Computed values

Task: estimate the HSE result for a boron vacancy defect paired with substitutional carbon on the boron site ($\mathrm{Vac_{B}}$–$\mathrm{C_{B}}$) in BN in F$\bar{4}$3m, #216 (q = -1, S = 1/2, approximate Cs symmetry).
Answer: integrated spin density summed over all B sites -0.02 electrons, integrated spin density summed over all C sites 0.00 electrons and integrated spin density summed over all N sites 1.02 electrons